Q: What does PET-OMat-S+D3(BJ) (machine-learned potential) give for GaIn₃Se₃S (space group P3m1, no. 156)?
A: The lowest q = 0 optical phonon frequency ν_opt (minus sign if imaginary) is 18.56 cm⁻¹.

Task: estimate the GW (G0W0@LDA) result for 1T-SnSe2 (space group P-3m1).
Answer: theoretical smallest direct gap 1.255 eV
Measurements on it find a smallest direct gap of 1.97 eV (CdI2 type, single crystal, 77 K, allowed direct transitions, optical absorption edge).